DFT results

LaRhIrSnP (P4/nmm) | DFT (r2SCAN) | ε″ (interband, 0.5 eV): 25 | ε″ (interband, 0.75 eV): 21 | ε″ (interband, 1 eV): 25 | ε″ (interband, 1.25 eV): 26 | ε″ (interband, 1.5 eV): 19 | ε″ (interband, 2 eV): 19
La2Ni4InSb3 (P-4m2) | DFT (r2SCAN) | ε″ (interband, 3 eV): 10 | ε″ (interband, 5 eV): 9.1
Ba2PdSn2 (C2/m) | DFT (r2SCAN) | ε″ (interband, 3 eV): 11 | ε″ (interband, 5 eV): 5.5
Sr2PdSn2 (C2/m) | DFT (r2SCAN) | ε″ (interband, 0.5 eV): 26 | ε″ (interband, 0.75 eV): 21 | ε″ (interband, 1 eV): 16 | ε″ (interband, 1.25 eV): 14 | ε″ (interband, 1.5 eV): 12 | ε″ (interband, 2 eV): 14
LaRh2Ga2 (I4/mmm) | DFT (r2SCAN) | ε″ (interband, 0.5 eV): 42 | ε″ (interband, 0.75 eV): 29 | ε″ (interband, 1 eV): 23 | ε″ (interband, 1.25 eV): 24 | ε″ (interband, 1.5 eV): 23 | ε″ (interband, 2 eV): 21
Mg2AgGa7 (P-4m2) | DFT (r2SCAN) | ε″ (interband, 3 eV): 18 | ε″ (interband, 5 eV): 3.6
Ca4HgCdPb2 (R-3m) | DFT (r2SCAN) | ε″ (interband, 0.5 eV): 122 | ε″ (interband, 0.75 eV): 49 | ε″ (interband, 1 eV): 70 | ε″ (interband, 1.25 eV): 41 | ε″ (interband, 1.5 eV): 23 | ε″ (interband, 2 eV): 11
Nd5Sb3 (P63/mcm) | r2SCAN+rVV10 | ε″ (interband, 3 eV): 13 | ε″ (interband, 5 eV): 11